Task: estimate the BLYP result for the In-Bi compound InBi (P4/mmm) (P = 1 GPa).
Answer: density of states within about 0.2 eV of the Fermi level 0.576 states/eV per atom

Q: What does HSE give for SrTaSb₂ (strontium tantalum antimonide) (R3̄m)?
A: The density of states within about 0.2 eV of the Fermi level is 0.513 states/eV per atom.

Q: What does GGA-PBEsol give for the Co-Pd-Ni compound Co₃PdNi₄ (C2/m) (P = 10 GPa)?
A: The density of states within about 0.2 eV of the Fermi level is 1.082 states/eV per atom, the spin polarisation near the Fermi level is -70.76 % and the largest spin moment on one atom is 1.684 μB.

Q: What does LDA give for the Ni-Au-Ag compound NiAuAg₄ (P4/mmm)?
A: The density of states within about 0.2 eV of the Fermi level is 0.517 states/eV per atom.

Task: estimate the r²SCAN result for the Y-Au-Pt compound Y₂AuPt₃ (P4mm) (same cell size and shape as Y₂AuAg₃) (remark: doubtful).
Answer: density of states within about 0.2 eV of the Fermi level 0.412 states/eV per atom

Task: estimate the r2SCAN-L result for AsIn₃N₂ (I4̄m2).
Answer: density of states within about 0.2 eV of the Fermi level 0.163 states/eV per atom

Q: What does GGA-PBEsol give for CGePb₂ (R3m) ([0001] axis strained uniaxially by +0.75%)?
A: The density of states within about 0.2 eV of the Fermi level is 0.262 states/eV per atom, the mean Fermi velocity is 5.767 10⁵ m/s, the energy relative to the unstrained cell is 0.441 meV/atom and the uniaxial stress, positive in tension is 0.622 GPa.

Task: estimate the optPBE-vdW result for the Pt-Ag compound Pt₅Ag₃ (Amm2).
Answer: density of states within about 0.2 eV of the Fermi level 0.809 states/eV per atom

Task: estimate the GGA-PBEsol result for the Y-Pt-Sn compound YPt₂Sn (P6₃/mmc) ([11̄00] axis strained uniaxially by +3%).
Answer: density of states within about 0.2 eV of the Fermi level 0.458 states/eV per atom, energy relative to the unstrained cell 7.790 meV/atom and uniaxial stress, positive in tension 4.082 GPa

Task: estimate the GGA-PBEsol result for CPb₂Si (R3m).
Answer: density of states within about 0.2 eV of the Fermi level 0.305 states/eV per atom

Q: What does WC give for Cd2WNbN4 (P-6m2) (at 7.5 GPa)?
A: The density of states within about 0.2 eV of the Fermi level is 0.348 states/eV per atom.

Task: estimate the AM05 result for the Ta-Pd-Pt compound Ta₄Pd₃Pt (Fmm2).
Answer: density of states within about 0.2 eV of the Fermi level 0.951 states/eV per atom